## amorphous In-Ga-Zn oxide (In:Ga:Zn = 1:3:6), Zn atom (neighbours O at 1.98, 2.03, 2.13 and 2.39 Å; H at 1.69 Å; nearest metal Zn at 2.84 Å; 1.69 Å from the defect) at interstitial H (charge -1; as H on metal; nearest metals Zn at 1.7 Å, Zn at 1.9 Å, Zn at 2.0 Å, Zn at 3.1 Å and Zn at 3.4 Å)
LAK ΔSCF on r2SCAN geometries results
remark: not checked against measurements; a learned potential made the glass; usually not the lowest form at this charge; includes a lasting rearrangement of the glass; without the cell's charged background, about 0.2 eV higher per unit of positive charge
XPS chemical shift ΔEb of the Zn 2p level relative to its mean in the defect-free film: 0.39 eV

## amorphous Ga-Zn oxide (Ga:Zn = 1:2), Zn atom (neighbours O at 1.88, 1.92, 1.99 and 2.04 Å; nearest metal Zn at 2.94 Å; 2.89 Å from the defect) at an O vacancy (charge +2; the missing O was bonded to 1 Ga and 3 Zn; nearest metals Zn at 2.5 Å, Zn at 2.7 Å, Zn at 2.8 Å, Zn at 2.9 Å and Ga at 3.0 Å)
HSE06 ΔSCF on r2SCAN geometries results
remark: not checked against measurements; a learned potential made the glass; includes a lasting rearrangement of the glass; without the cell's charged background, about 0.2 eV higher per unit of positive charge
XPS chemical shift ΔEb of the Zn 2p level relative to its mean in the defect-free film: -1.05 eV

## amorphous multicomponent oxide with In, Ga and Zn cations in a mole ratio of 1:1:2, Zn atom (with a share of the trapped electrons; neighbours O at 1.90, 2.02 and 2.09 Å; nearest metal Ga at 2.46 Å; 1.81 Å from the defect) at an O vacancy with one H 2.1 Å away (charge -1; as H on metal; the missing O was bonded to 1 Ga and 3 Zn; the metals nearest to the vacant site are Ga at 1.5 Å, Zn at 1.7 Å, Zn at 1.8 Å, Zn at 2.0 Å and Zn at 3.3 Å)
LAK ΔSCF on r2SCAN geometries results
remark: not checked against measurements; a learned potential made the glass; it may ionize in a larger cell; metals trap two of the electrons, and in HSE06 such forms are almost never as stable as charge +1; without the cell's charged background, about 0.2 eV higher per unit of positive charge
XPS chemical shift ΔEb of the Zn 2p level relative to its mean in the defect-free film: -0.06 eV

## SiO2 on InGaZnO4 (both amorphous), Zn atom (bonded to 3 O at 1.86 to 2.25 Å, 1 Zn at 2.59 Å and 1 Ga at 2.79 Å; 1.7 Å from the defect's centre; 0.8 Å into the amorphous InGaZnO4 from the interface) at an O vacancy (charge 0; 2.2 Å into the amorphous InGaZnO4 from the interface) in a stack
PBEsol ΔSCF on HSE06 geometries results
remark: atoms' shifts narrowly missed their lab check; one small model of the interface
ΔBE(Zn 2p) vs. the interior mean of defect-free amorphous InGaZnO4: 0.26 eV
zinc 2p chemical shift excluding final-state screening, referred to the average photoemission line inside the amorphous InGaZnO4 film without the defect: 0.76 eV
core-hole relaxation contribution to the Zn 2p chemical shift vs. the defect-free a-InGaZnO4 interior average: -0.50 eV

## non-crystalline In-Zn oxide of metal composition In:Zn = 1:2, Zn atom (neighbours O at 1.90, 1.92 and 1.96 Å; nearest metal Zn at 2.91 Å; 2.24 Å from the defect) at an O vacancy (charge +2; the missing O was bonded to 2 In and 2 Zn; nearest metals In at 2.2 Å, Zn at 2.2 Å, In at 2.3 Å, Zn at 2.8 Å and Zn at 3.4 Å)
r2SCAN ΔSCF results
remark: not checked against measurements; a learned potential made the glass; without the cell's charged background, about 0.2 eV higher per unit of positive charge
XPS chemical shift ΔEb of the Zn 2p level relative to its mean in the defect-free film: 0.78 eV

## non-crystalline Ga-Zn oxide of metal composition Ga:Zn = 2:1, Zn atom (with a share of the trapped electrons; neighbours O at 1.94, 2.12 and 2.13 Å; nearest metal Ga at 2.39 Å; 4.01 Å from the defect) at interstitial H (charge -1; as a hydroxyl; nearest metals Ga at 2.5 Å, Zn at 2.5 Å, Ga at 2.5 Å, Ga at 2.7 Å and Ga at 2.8 Å)
r2SCAN ΔSCF results
remark: not checked against measurements; a learned potential made the glass; metals trap two of the electrons; without the cell's charged background, about 0.2 eV higher per unit of positive charge
XPS chemical shift ΔEb of the Zn 2p level relative to its mean in the defect-free film: 0.34 eV